Calculated properties

Compound	Space group	Functional	E_f [eV atom⁻¹]
Cu2 Ge2 La1	P4/nmm	r2SCAN	-0.57
Al1 Cu1 Ga2 Ir2 Ti3	Amm2	r2SCAN	-0.73
Hf1 Nb1 Te4	P3̄m1	r2SCAN+rVV10	-0.72
N1 Si1 V3	Cmcm	r2SCAN	-0.90
PtCu15Zn4	P4/mmm	r2SCAN	-0.09
Ag2 Ga1 Sr1	Pnma	r2SCAN	-0.30
Ac1 K1 S1 Se1	R3m	r2SCAN+rVV10	-2.14
Al1 In1 Pd5	P4/mmm	r2SCAN	-0.56
B2 Nb2 Ru5 Zn1	P4/mbm	r2SCAN	-0.46
Br6 Cs2 Hg1 Nb1	R3̄m	r2SCAN+rVV10	-1.32
Hf3Fe2Cu	P4/mmm	r2SCAN	-0.13
Ag2 Ga1 La3	P4/mmm	r2SCAN	-0.39
Pd1 Pr1 Si1	P2₁/c	r2SCAN	-0.97
TmCo6Ge6	P6/mmm	r2SCAN	-0.21
H5 Mg2 Rh1	P4/nmm	r2SCAN	-0.38
B2 Co3 Sm1	P6/mmm	r2SCAN	-0.36
As1 Sb1 Sr1	Cm	r2SCAN+rVV10	-0.85
Br1 Cl3 Th1	Cmcm	r2SCAN+rVV10	-2.32
Al1 Cr4 Nb5	P4/mmm	r2SCAN	0.09
Cu4 Ga2 Sc1	R3̄m	r2SCAN	-0.23
GdAgTl	P-6m2	r2SCAN	-0.35
CrTc2O8	C2/m	r2SCAN+rVV10	-1.66
Al3 La2 Si1 Zn4	P4̄m2	r2SCAN	-0.45
Ba2GdCmO6	Fm-3m	r2SCAN	-3.02